First-principles data

crystal & symmetry & method & result \\
\hline
Ba2GaNbO6 & Fm-3m & AK13 & calculated smallest direct gap 3.707 eV \\
PbCdSTe & Cm & DFT-r2SCAN & calculated band gap 0.40 eV \\
V2NiPt2Pd & Pmm2 & DFT-HSE06 & formation energy -0.46 eV per atom \\
InAl4As2Sb3 & Cm & DFT-HSE06 & shortest distance from In to its first shell of neighbours 2.768 Å; longest distance from In to its first shell of neighbours 2.794 Å \\